| compound | symmetry | system | theory | remark | average nearest-neighbor distance [Å] |
|---|---|---|---|---|---|
| InSb | P-6m2 | in the InBi lattice | DFT-r2SCAN | doubtful: the k-mesh, or the interpolation on it, may be too coarse | 3.401 |